We ran PET-OMat-S (machine-learned potential) on MgCd$_{4}$Te$_{5}$ (magnesium cadmium telluride) (I-4m2) and found that its compression modulus is 34 GPa.
We ran PET-MAD-S 1.6 (machine-learned potential) on Y$_{2}$CsCAs (P4mm) and found that its compression modulus is 27 GPa.